Calculated properties

According to r2SCAN, Al on Si's site in beta-Si3N4 in P63/m has a r_min(Al–N), charge state q = 0 of 1.82 Å and a distance of the Al atom from the lattice site, charge 0 of 0.06 Å.
According to HSE06, the Al interstitial in wurtzite gallium(III) nitride in P63mc, #186 (remark: this charge state isn't settled) has a r_min(Al–N), charge state q = +3 of 1.89 Å and a r_min(Al–N), charge state q = +1 of 1.91 Å.